Compound, Space group, Theory, Atomic volume [Å^3/atom]
TaNbSe8, P422, SevenNet-l3i5 (machine-learned potential), 23